{"formula": "(100) tetragonal CaInN surface", "sg": "P4/nmm, #129", "case": "10.9 Å thick layer", "xc": "optB88-vdW", "work function [eV]": 3.3}
{"formula": "Ba5ZnIn2", "case": "(010) film, about 7 Å thick (on the ordered crystal's own axes), with La for the outermost Ba", "xc": "DFT-LDA", "work function [eV]": 2.8}
{"formula": "Sc3PdO", "sg": "I4/mcm", "case": "(100) surface, 6.0 Å film", "xc": "GGA-PBEsol", "work function [eV]": 2.8}
{"formula": "(110) cubic LuPo surface", "sg": "Fm3̄m, #225", "case": "10.9 Å thick layer", "xc": "r2SCAN+SOC", "work function [eV]": 3.3}
{"formula": "(100) monoclinic Rh₆CoPt₂ surface", "sg": "C2/m, #12", "case": "16.2 Å thick layer", "xc": "r²SCAN", "work function [eV]": 4.7}
{"formula": "TiNbMnRu", "sg": "P4mm", "case": "(110) surface, 15.0 Å film", "xc": "r²SCAN", "work function [eV]": 4.5}
{"formula": "rhombohedral TiF", "sg": "R3̄m, #166", "case": "isolated sheet, 1 ML", "xc": "MS-PBEl", "work function [eV]": 3.9}
{"formula": "(110) cubic TbHg surface", "sg": "Pm3̄m, #221", "case": "10.4 Å thick layer", "xc": "GGA-PBEsol", "work function [eV]": 3.4}
{"formula": "V2RhC", "sg": "R3m", "case": "(11-20) surface, 8.5 Å film", "xc": "GGA-PBEsol", "work function [eV]": 4.2}
{"formula": "Sr2MgPt2Sn3", "sg": "Cm", "case": "(010) surface, 4.4 Å film", "xc": "GGA-PBEsol", "work function [eV]": 3.4}
{"formula": "tistarite (Ti₂O₃)", "case": "(112̄0) slab, 5.0 Å thick layer", "xc": "r2SCAN+D3(BJ)", "work function [eV]": 3.6, "experimental value": "Ti2O3 (R-3c): work function = 3.9 eV (single crystal, (10-12) face, UHV cleaved)"}
{"formula": "TiRh2", "case": "(010) film, about 8 Å thick, with Ir for the outermost Rh", "xc": "HSE", "work function [eV]": 4.6}
{"formula": "(100) tetragonal PdCu₈ surface", "sg": "I4/mmm, #139", "case": "15.3 Å thick layer", "xc": "HISS", "work function [eV]": 4.2}
{"formula": "(101) tetragonal Ca₃Mg₄ surface", "sg": "I4/mmm, #139", "case": "3.7 Å thick layer", "xc": "r²SCAN", "work function [eV]": 3.0}
{"formula": "Mg3ScNi4", "sg": "P4/mmm", "case": "(110) surface, 4.4 Å film", "xc": "GAM", "work function [eV]": 3.3}
{"formula": "(100) tetragonal PtPb₂ surface", "sg": "I4/mcm, #140", "case": "13.9 Å thick layer", "xc": "GGA-PBEsol", "work function [eV]": 3.7}
{"formula": "(010) monoclinic MnAlB surface", "sg": "C2/m, #12", "case": "8.7 Å thick layer", "xc": "DFT-LDA", "work function [eV]": 4.7}
{"formula": "BaPt2AsSb", "sg": "P21/m", "case": "(010) surface, 9.3 Å film", "xc": "r²SCAN", "work function [eV]": 3.7}
{"formula": "(110) monoclinic CaMgAuIn surface", "sg": "C2/m, #12", "case": "4.1 Å thick layer", "xc": "HSE", "work function [eV]": 3.0}
{"formula": "BaSrCu₂Si₂", "case": "(112̄0)-oriented film, ~8 Å thick, outermost Ba replaced by Ca", "xc": "r²SCAN", "work function [eV]": 3.6}
{"formula": "(100) monoclinic PtIn₅ surface", "sg": "P2₁/m, #11", "case": "4.2 Å thick layer", "xc": "HSE", "work function [eV]": 3.7}
{"formula": "(110) tetragonal Sc₃HfCu₂ surface", "sg": "P4/mmm, #123", "case": "6.8 Å thick layer", "xc": "GGA-PBEsol", "work function [eV]": 3.5}
{"formula": "(010) orthorhombic Pt₅Sn surface", "sg": "Cmmm, #65", "case": "11.9 Å thick layer", "xc": "HSE", "work function [eV]": 5.5}
{"formula": "(112̄0) hexagonal TiGe₂ surface", "sg": "P6₂22, #180", "case": "10.6 Å thick layer", "xc": "r²SCAN", "work function [eV]": 4.0}